formula, system, theory, remark, aluminum 2p3/2 core-electron binding energy shift (ΔCEBE) from the same level in the substrate [eV], initial-state contribution to the substrate-referenced aluminum 2p3/2 binding-energy shift [eV], core-hole screening contribution to the Al 2p3/2 BE shift relative to the substrate signal [eV]
hydroxylated (0001) surface of α-Al2O3 with a bridging OH density of 15.3 nm⁻², "surface Al atom (bonded to 5 O; 1.4 Å below the adsorbate-free surface's top heavy atom) beside the adsorbed product of the step O-MoCl4* + H2O → O-MoCl3(OH)* + HCl (earlier: MoCl5 binds at O-H and loses Cl as HCl), coverage 0.73 per nm²", r2SCAN ΔSCF on r2SCAN+rVV10 geometries, "its lab check passed, but had no case like this; the product may have lower forms", 0.37, 0.23, 0.14